Simulation summary

Mo(110) (bare) versus a-HfO2 with 6.7 F nm⁻², initial uptake of MoOCl4 with no inhibitor, p_precursor = 10 Pa by transition-state theory on rev-vdW-DF2//r2SCAN+rVV10 (no better than guessing on published processes) (remark: this method missed its lab check on sticking probabilities; first steps on ideal surfaces, not a film's selectivity; one patch of a glass that a learned potential made; the limits are for a further step that takes 1 s or no time; the slab has a lower form; this approach missed its lab check on selectivity; uptake on Mo(110) may be too high; uptake on fluorinated HfO2 may be too low) => lower limit of log10 of the uptake rate on Mo(110) over that on fluorinated HfO2 (400 °C) 3.2, lower limit of log10 of the uptake rate on Mo(110) over that on fluorinated HfO2 (550 °C) 3.4, upper limit of log10 of the uptake rate on Mo(110) over that on fluorinated HfO2 (400 °C) 6.2, upper limit of log10 of the uptake rate on Mo(110) over that on fluorinated HfO2 (550 °C) 8.1